- amorphous InGaZnO4 (a-InGaZnO4), Zn atom (neighbours O at 1.92, 1.96 and 2.01 Å; H at 1.74 Å; nearest metal In at 3.09 Å; 1.74 Å from the defect) at an O vacancy holding one H (charge +1; as H on metal; the missing O was bonded to 3 In and 1 Zn; nearest metals Zn at 1.9 Å, In at 2.0 Å, In at 2.4 Å, In at 2.4 Å and Ga at 3.5 Å): r²SCAN (remark: such values missed their lab check; a learned potential made the glass; the sign means little, as η is near 1) ⁶⁷Zn quadrupolar coupling constant C_Q 20.7 MHz, EFG asymmetry parameter η 0.86